Simulation summary

Sc5Co2 [#15] by PBEsol -> calculated VBM–CBM gap 0.0 eV
Ni2CuAl4 [R3m], (11-20) surface, 6.9 Å film by HSE06 -> calculated VBM–CBM gap 0.0 eV
GaB2N3 [Amm2] by DD-r2SCANH -> calculated VBM–CBM gap 5.3 eV
Hg2ZnO3(100) surface [#36], film thickness 15.8 Å by r2SCAN -> calculated VBM–CBM gap 0.2 eV
Cs2NaCrF6(110) surface [#225], film thickness 9.2 Å by LDA+U -> calculated VBM–CBM gap 2.8 eV
RbBrF2 [#166] by GW (G0W0@PBE) -> calculated VBM–CBM gap 6.9 eV
Ga5N3SeS2 [#25] by r2SCAN -> calculated VBM–CBM gap 0.0 eV
CdHg2SeO6(001) surface [#2], film thickness 13.9 Å by HSE06 -> calculated VBM–CBM gap 2.8 eV
Ta4Co3IrGe4 [#160] by PBEsol+DMFT -> calculated VBM–CBM gap 0.0 eV
NiS2 (nickel disulfide) [#58], (100) surface plane, film thickness 4.5 Å by HSE06 -> calculated VBM–CBM gap 0.0 eV; vs measured: bulk NiS2 (Pa-3): band gap = 0.27 eV
Ca2Au6Sb, (10-10) film, about 11 Å thick (on the ordered crystal's own axes) by r2SCAN -> calculated VBM–CBM gap 0.0 eV
PtSbAs [P213], (001) surface, 12.4 Å film by PBEsol (remark: doubtful: the gap is so narrow that the bands may be crossed or inverted) -> calculated VBM–CBM gap 0.1 eV